- rhombohedral zirconium indium nitride (Zr2InN) in R-3m: r2SCAN meta-GGA bulk modulus K 139 GPa
- tetragonal Sc-Mg-Co compound Sc4Mg3Co in P4/mmm: r2SCAN meta-GGA bulk modulus K 57 GPa
- tetragonal lanthanum cobalt nickel arsenide (La2Co3NiAs4) in P-4m2: r2SCAN meta-GGA bulk modulus K 126 GPa
- orthorhombic molybdenum iron boride (Mo3FeB3) in Cmcm: r2SCAN meta-GGA bulk modulus K 300 GPa
- trigonal CF2ScY in P3m1: r2SCAN meta-GGA bulk modulus K 126 GPa
- monoclinic CCo2Si2Y2 in C2/m: r2SCAN meta-GGA bulk modulus K 127 GPa
- orthorhombic Mn-Rh-Zn compound MnRh6Zn5 in Cmmm: r2SCAN meta-GGA bulk modulus K 192 GPa
- orthorhombic Mn-Rh-Zn compound MnRh4Zn3 in Pmmm: r2SCAN meta-GGA bulk modulus K 191 GPa
- monoclinic potassium chromium oxide (KCr3O8) in C2/m: r²SCAN+U bulk modulus K 34 GPa
- tetragonal La-Pd-Zn compound La4PdZn3 in P4/mmm: r2SCAN meta-GGA bulk modulus K 54 GPa
- La2Mn3RhP4 in P-4m2: r2SCAN meta-GGA bulk modulus K 78 GPa
- orthorhombic Sr-Ca-Ga compound Sr2CaGa4 in Immm: r2SCAN meta-GGA bulk modulus K 37 GPa
- tetragonal yttrium silver telluride (YAgTe2) in P-421m: r²SCAN+rVV10 bulk modulus K 47 GPa
- SrSc5In3 in P63/mcm: r2SCAN meta-GGA bulk modulus K 58 GPa
- tetragonal GeLaNi2P in P4/nmm: r2SCAN meta-GGA bulk modulus K 134 GPa
- orthorhombic neodymium manganese boride (NdMnB4) in Pbam: r2SCAN meta-GGA bulk modulus K 170 GPa